Simulation summary

At the r2SCAN molecular dynamics level, the As PKA in cubic AlAs (F-43m, No. 216) (bonded to 4 Al, 144-atom cell at 0 K, kicked about 3° off [111], 68° from pointing at a bonded neighbour, on a line that passes 2.1 Å from the Al atom 4.2 Å ahead) shows a max. KE of any other atom (E_PKA = 6.91 eV) of 2.2 eV, a max. KE of any other atom (E_PKA = 8.29 eV) of 2.0 eV, a max. KE of any other atom (E_PKA = 9.95 eV) of 1.9 eV, a max. KE of any other atom (E_PKA = 11.9 eV) of 2.2 eV, a max. KE of any other atom (E_PKA = 13.1 eV) of 1.9 eV and a max. KE of any other atom (E_PKA = 14.3 eV) of 0.9 eV.

According to r2SCAN molecular dynamics, the F PKA in AlF3 (α-AlF3 structure, bonded to 2 Al, 176-atom cell at 0 K, kicked about 3° off the line of one of its bonds, towards that neighbour, 3° from pointing at a bonded neighbour, 124° from the c axis, on a line that passes 0.1 Å from the Al atom 1.8 Å ahead) has a max. KE of any other atom (E_PKA = 11.9 eV) of 6.7 eV, a max. KE of any other atom (E_PKA = 17.2 eV) of 10.4 eV, a max. KE of any other atom (E_PKA = 24.8 eV) of 16.2 eV, a max. KE of any other atom (E_PKA = 29.7 eV) of 20.1 eV, a max. KE of any other atom (E_PKA = 35.7 eV) of 24.9 eV and a max. KE of any other atom (E_PKA = 42.8 eV) of 30.5 eV.